Calculated properties

- AlCo8Nb3 (P3m1), neutral vacant Nb site (next to 12 Co and 4 Nb), 36-atom cell: r²SCAN electronic DOS in a window of about ±0.4 eV centered on the Fermi energy 0.997 states/eV per atom, DOS spin polarization near EF -31.65 %, total magnetic moment per cell 38.59 μB, largest atomic spin magnetic moment 1.832 μB
- MoNbSi (P31m): BEEF-vdW electronic DOS in a window of about ±0.4 eV centered on the Fermi energy 0.440 states/eV per atom